compound & symmetry & method & result \\
\hline
CdI2Cl3 (100) & P-1, no. 2 & r²SCAN+rVV10 & γ_surf 0.23 J m⁻² \\
Sb3S4 & P21/c, no. 14 & r²SCAN+rVV10 & average volume per atom 25.8 Å3/atom \\